Simulation summary

a Ge dangling bond (backed by two Si and one Ge) near the interface of SiO2 on relaxed Si0.25Ge0.75(001), 0.9 Å into the Si0.25Ge0.75 from interface 1 | DFT-HSE06 (remark: one site in one model; shallow levels aren't counted) | stable defect charge at E$_{F}$ − E$_{V}$ = 0, with E$_{V}$ that of Si$_{0.25}$Ge$_{0.75}$ 0.00 e | most stable defect charge when the Fermi energy is at the bottom of the Si$_{0.25}$Ge$_{0.75}$ conduction band -1 e